DFT results

formula & symmetry & system & theory & remark & result \\
\hline
Au$_5$Cu$_4$ & - & slab model of the (001) surface, thickness of about 7 Å, with substitution of the outermost Au by Ag & DFT-HSE06 & - & D(E) averaged from about 0.2 eV below to about 0.2 eV above E$_F$ 0.195 states/eV per atom \\
HfTaGe & P4/nmm & (001) surface, 14.8 Å film & DFT-r2SCAN & - & D(E) averaged from about 0.2 eV below to about 0.2 eV above E$_F$ 0.973 states/eV per atom \\
L12 NbRh$_3$(111) slab & - & 4.4 Å slab & DFT-HSE06 & - & D(E) averaged from about 0.2 eV below to about 0.2 eV above E$_F$ 0.698 states/eV per atom \\
Ba$_3$Ag$_2$Sn$_2$(010) slab & C2/m & 7.4 Å slab & DFT-r2SCAN & - & D(E) averaged from about 0.2 eV below to about 0.2 eV above E$_F$ 0.643 states/eV per atom \\
Pu$_2$Ni$_2$In(100) slab & P4/mbm & 3.5 Å slab & PBEsol+SOC & not the ground state & D(E) averaged from about 0.2 eV below to about 0.2 eV above E$_F$ 3.221 states/eV per atom; maximum local spin moment 4.950 Bohr magnetons; maximum absolute local orbital moment 2.929 Bohr magnetons \\
VIr2Zn & P4/mmm & (110) surface, 5.9 Å film & DFT-PBEsol & doubtful & D(E) averaged from about 0.2 eV below to about 0.2 eV above E$_F$ 0.831 states/eV per atom \\
ordered Hf$_{1.5}$Zr$_{0.5}$Pd(110) slab & P4mm & 4.6 Å slab & optB88-vdW & - & D(E) averaged from about 0.2 eV below to about 0.2 eV above E$_F$ 1.130 states/eV per atom \\
La$_5$Ag$_3$ & P4/mmm & - & r²SCAN+D3(BJ) & - & D(E) averaged from about 0.2 eV below to about 0.2 eV above E$_F$ 1.073 states/eV per atom \\
MgLaYAg(110) slab & P4mm & 10.6 Å slab & vdW-DF-C09 & - & D(E) averaged from about 0.2 eV below to about 0.2 eV above E$_F$ 1.147 states/eV per atom \\
CoPdSi & P4/nmm & - & BEEF-vdW & - & D(E) averaged from about 0.2 eV below to about 0.2 eV above E$_F$ 0.743 states/eV per atom \\
CaZnSn(110) slab & F$\bar{4}$3m & 4.7 Å slab & optB88-vdW & doubtful & D(E) averaged from about 0.2 eV below to about 0.2 eV above E$_F$ 0.432 states/eV per atom \\
Sc$_5$AsSe$_5$(100) slab & C2/m & 11.4 Å slab & HSE12s & - & D(E) averaged from about 0.2 eV below to about 0.2 eV above E$_F$ 0.438 states/eV per atom \\
Hf$_2$NbWC$_4$ & C2/m & - & DFT-HSE06 & - & D(E) averaged from about 0.2 eV below to about 0.2 eV above E$_F$ 0.267 states/eV per atom \\
W$_3$GeSi$_5$(110) slab & I4mm & 4.6 Å slab & N12 & - & D(E) averaged from about 0.2 eV below to about 0.2 eV above E$_F$ 0.775 states/eV per atom \\
RhCoCuAl3 & Amm2 & (010) surface, 6.2 Å film & DFT (LDA) & - & D(E) averaged from about 0.2 eV below to about 0.2 eV above E$_F$ 0.425 states/eV per atom \\
Sn3Se4 & R-3m & sheet, 1 layer & DFT-PBEsol & doubtful & D(E) averaged from about 0.2 eV below to about 0.2 eV above E$_F$ 0.476 states/eV per atom \\
NiSi & Pmmn & - & DFT (LDA) & - & D(E) averaged from about 0.2 eV below to about 0.2 eV above E$_F$ 0.275 states/eV per atom; avg. Fermi velocity v$_F$ 5.894 10⁵ m/s \\
NbCoNiAl & F$\bar{4}$3m & - & DFT (LDA) & - & D(E) averaged from about 0.2 eV below to about 0.2 eV above E$_F$ 1.166 states/eV per atom; avg. Fermi velocity v$_F$ 1.898 10⁵ m/s; maximum local spin moment 0.000 Bohr magnetons \\
MnFe2Co & - & (11-20) film, about 7 Å thick & DFT-PBEsol & doubtful & D(E) averaged from about 0.2 eV below to about 0.2 eV above E$_F$ 1.259 states/eV per atom; electron spin polarization in an energy window around E$_F$ -2.40 %; maximum local spin moment 2.625 Bohr magnetons \\
TiCoNi2Si2 & P21/m & (100) surface, 11.4 Å film & mBEEF & - & D(E) averaged from about 0.2 eV below to about 0.2 eV above E$_F$ 0.740 states/eV per atom \\
La$_8$PtAu$_2$(110) slab & C2/m & 15.0 Å slab & r²SCAN+D3(BJ) & - & D(E) averaged from about 0.2 eV below to about 0.2 eV above E$_F$ 1.170 states/eV per atom \\
Fe2Hf3Si4 & C2/m & (010) surface, 3.9 Å film & DFT-PBEsol & - & D(E) averaged from about 0.2 eV below to about 0.2 eV above E$_F$ 0.690 states/eV per atom; electron spin polarization in an energy window around E$_F$ -16.87 %; maximum local spin moment 1.653 Bohr magnetons \\
Nb$_2$W$_2$Mo(010) slab & Fmm2 & 9.0 Å slab & BEEF-vdW & - & D(E) averaged from about 0.2 eV below to about 0.2 eV above E$_F$ 0.806 states/eV per atom \\
PdZn5 & Amm2 & (110) surface, 5.8 Å film & rev-vdW-DF2 & doubtful & D(E) averaged from about 0.2 eV below to about 0.2 eV above E$_F$ 0.441 states/eV per atom \\